First-principles data

PET-OMat-S (machine-learned potential) run on CaLa2Ag6 (P6/mmm) finished: lowest optical-branch frequency at the BZ center (negative for an imaginary mode) = 59.36 cm^-1
DFT (PBEsol) run on Nb2CSb (R-3m) finished: lowest optical-branch frequency at the BZ center (negative for an imaginary mode) = 91.87 cm^-1
DFT (PBEsol) run on BaAu2InSn (I-4m2) finished: lowest optical-branch frequency at the BZ center (negative for an imaginary mode) = 50.38 cm^-1
DFT (PBEsol) run on Ta3Nb2Au (P4/mmm) finished: lowest optical-branch frequency at the BZ center (negative for an imaginary mode) = 69.37 cm^-1